Compound & Space group & Theory & Incompressibility [GPa] \\
\hline
Pd8Au2Te (palladium gold telluride) & #12 & r2SCAN & 165 \\